According to MACE-MPA-0 (machine-learned potential), Cd$_2$Mn$_3$SSe$_4$ (space group R3m) (remark: not the ground state) has an elastic constant C44 of 11.49 GPa, a Poisson's ratio (Hill average) of 0.359, a longitudinal speed of sound in a polycrystal of 3.704 km/s, a transverse speed of sound in a polycrystal of 1.735 km/s and an elastic Debye temperature of 193.4 K.
According to r2SCAN meta-GGA, Ge$_7$C (space group Amm2) has a calculated band gap of 0.00 eV.